Computed values

Q: What does WC give for the N_O defect (3-fold site) in monoclinic Bi1 Na2 O4 Sb1 in C2 (site fraction 1/16)?
A: The computed E_LUMO − E_HOMO is 0.288 eV.

Task: estimate the rMS-RPBEl result for rhombohedral Au2 In2 Ni3 in R3̄m.
Answer: computed E_gap 0.00 eV

Q: What does PBEsol give for the Vac_O× defect (site 4 of 4) in tetragonal Ba2 O9 V5 in P4/mmm (32 atoms per supercell)?
A: The DOS near EF (about ±0.4 eV) is 0.462 states/eV per atom, the spin polarization near the Fermi level is 11.35 %, the total spin magnetic moment of the cell is 1.48 μ_B and the highest spin moment of any atom is 0.380 μ_B.

Task: estimate the PBEsol result for monoclinic Pt3 S1 Se3 Te2 in Cm.
Answer: computed E_gap 0.00 eV

Q: What does PBEsol give for tetragonal Mo8 Ru1 in I4/mmm?
A: The atomic volume is 15.2 Å^3/atom.

Task: estimate the PET-OMat-S (machine-learned potential) result for La2Pt2SbP in P3m1 (remark: without LO-TO splitting).
Answer: maximum zone-center phonon frequency (no LO-TO splitting) 203 cm^-1

Q: What does PET-OMat-S (machine-learned potential) give for Al2TeS in P4/mmm?
A: The θD^el is 303.7 K.

Task: estimate the AM05 result for tetragonal Mn2 Nb3 Ru6 Ta1 in I4mm (remark: doubtful: it includes the strain energy of another functional's geometry).
Answer: enthalpy of formation -0.13 eV per atom